Calculated properties

We ran AMSET without the carriers' screening of phonons (r2SCAN's bands fitted to HSE06's, with spin-orbit coupling) on CsCuO2 [Cmcm, No. 63] (temperature: 600, bands: hse06, carriers: holes, doping: 19) and found that its μ_h (AMSET, 600 K) is 0.0 cm² V⁻¹ s⁻¹, its second-best-axis μ_p at 600 K computed with AMSET is 0.0 cm² V⁻¹ s⁻¹, its relative contribution of polar optical phonons to hole scattering in the pure crystal at 600 K is 99 %, its hole POP scattering rate at 600 K (undoped crystal) is 1243.5 per ps, its AMSET-calculated mobility at 600 K for a hole concentration of 10¹⁹ cm⁻³ is 0.0 cm² V⁻¹ s⁻¹ and its hole conductivity σ_p from AMSET (10¹⁹ holes/cm³, 600 K) is 1 S/cm.
When Ca6Sn2NH [Fm-3m, No. 225] (temperature: 600, carriers: holes, doping: 19) is calculated with AMSET, without screening, in r2SCAN with spin-orbit coupling, the μ_h (AMSET, 600 K) is 34 cm² V⁻¹ s⁻¹, the Seebeck coefficient calculated with AMSET at 600 K and a hole concentration of 10¹⁹ cm⁻³ is 395 μV/K and the (S²σ)_max for hole doping (AMSET, T = 600 K) is 22.1 μW/(cm K²).
When AgGa5S8 [P-42m, No. 111] is calculated with AMSET without the carriers' screening of phonons (r2SCAN's bands fitted to HSE06's, with spin-orbit coupling), the μ_h (AMSET, 600 K) is 4 cm² V⁻¹ s⁻¹, the (S²σ)_max for hole doping (AMSET, T = 600 K) is 8.6 μW/(cm K²), the Seebeck coefficient calculated with AMSET at 600 K and a hole concentration of 10¹⁹ cm⁻³ is 521 μV/K, the maximum p-type thermoelectric figure of merit at 600 K (assumed κ_L) is 0.41, the second-best-axis μ_p at 600 K computed with AMSET is 6 cm² V⁻¹ s⁻¹ and the hole POP scattering rate at 600 K (undoped crystal) is 320.6 per ps.
We ran AMSET without the carriers' screening of phonons (r2SCAN's bands fitted to HSE06's, with spin-orbit coupling) on SrCd2Sb2 [P-3m1, No. 164] (temperature: 600, bands: hse06, carriers: holes, doping: 19) and found that its μ_h (AMSET, 600 K) is 71 cm² V⁻¹ s⁻¹, its second-best-axis μ_p at 600 K computed with AMSET is 74 cm² V⁻¹ s⁻¹, its relative contribution of polar optical phonons to hole scattering in the pure crystal at 600 K is 97 %, its hole POP scattering rate at 600 K (undoped crystal) is 73.6 per ps, its AMSET-calculated mobility at 600 K for a hole concentration of 10¹⁹ cm⁻³ is 61 cm² V⁻¹ s⁻¹ and its hole conductivity σ_p from AMSET (10¹⁹ holes/cm³, 600 K) is 98 S/cm.